Simulation summary

PBE predicts that Pt12Pd2Au [C2/m] has a mass per unit volume of 19.41 g cm⁻³, an average nearest-neighbor distance of 2.797 Å, a cell parameter a of 4.853 Å, a lattice constant b of 8.412 Å, a length of lattice vector c of 11.64 Å and a β (conventional cell) of 97.99 deg.
r2SCAN predicts that Cu5SbAsO10 [P1, #1] has a mass per unit volume of 5.536 g cm⁻³, an average nearest-neighbor distance of 1.829 Å, a cell parameter a of 5.210 Å, a lattice constant b of 6.254 Å, a length of lattice vector c of 6.401 Å and a mean separation ⟨d⟩ between arsenic and its 4 closest neighbors of 1.704 Å.
PBEsol gives Ru3Pt [Pm-3m] a mass per unit volume of 15.10 g cm⁻³, an average nearest-neighbor distance of 2.686 Å, a cell parameter a of 3.798 Å, a mean separation ⟨d⟩ between platinum and its 12 closest neighbors of 2.686 Å and a mean separation ⟨d⟩ between ruthenium and its 12 closest neighbors of 2.686 Å.
r2SCAN predicts that MgZnSiO4 [C2/m] has a mass per unit volume of 4.113 g cm⁻³, an average nearest-neighbor distance of 1.770 Å, a cell parameter a of 10.27 Å, a lattice constant b of 5.944 Å, a length of lattice vector c of 4.807 Å and a β (conventional cell) of 90.01 deg.
PBE predicts that SnSiGe2S8 [C2, #5] has a mass per unit volume of 2.949 g cm⁻³, an average nearest-neighbor distance of 2.220 Å, a cell parameter a of 8.549 Å, a lattice constant b of 8.503 Å, a length of lattice vector c of 8.497 Å and a β (conventional cell) of 90.40 deg.
PBEsol gives Hf3MoW2C3N3 [P31m] a mass per unit volume of 13.58 g cm⁻³, an average nearest-neighbor distance of 2.199 Å, a cell parameter a of 5.145 Å, a length of lattice vector c of 5.746 Å, a mean separation ⟨d⟩ between molybdenum and its 6 closest neighbors of 2.181 Å and a mean separation ⟨d⟩ between tungsten and its 6 closest neighbors of 2.170 Å.
PBE gives Sc3AlN4 [Pm-3m] a mass per unit volume of 4.161 g cm⁻³, an average nearest-neighbor distance of 2.215 Å, a cell parameter a of 4.430 Å, a mean separation ⟨d⟩ between scandium and its 6 closest neighbors of 2.215 Å and a mean separation ⟨d⟩ between aluminum and its 6 closest neighbors of 2.215 Å.
PBEsol predicts that Fe3Ru [Pm-3m, #221] (remark: doubtful) has a mass per unit volume of 10.33 g cm⁻³, an average nearest-neighbor distance of 2.481 Å, a cell parameter a of 3.509 Å, a mean separation ⟨d⟩ between ruthenium and its 12 closest neighbors of 2.481 Å and a mean separation ⟨d⟩ between iron and its 12 closest neighbors of 2.481 Å.